| Formula | Symmetry | Functional | Result |
|---|---|---|---|
| Na4BaP2 | R-3m, No. 166 | evGW0 | theoretical energy gap 2.09 eV |
| YCo4B | P6/mmm | PBE | E_f -0.30 eV/atom |
| Pr2CoCrO6 | P21/c, No. 14 | r²SCAN | elastic shear modulus 97 GPa; tensile modulus 247 GPa |
| Hf3GeO8 | I-42m, No. 121 | r²SCAN | E_f -3.30 eV/atom |